First-principles data

Task: estimate the DFT-r2SCAN result for an In atom (bonded to 6 O; 3.83 Å from the defect) at an O vacancy (charge +2; the missing O was bonded to 3 In; nearest metals In at 2.5 Å, In at 2.9 Å, In at 3.2 Å, In at 3.6 Å and In at 3.8 Å) in non-crystalline In2O3 (remark: such values missed their lab check, which had only other elements; a learned potential made the glass; includes a lasting rearrangement of the glass).
Answer: ¹¹⁵In quadrupolar coupling constant C_Q -53 MHz and EFG asymmetry parameter η 0.29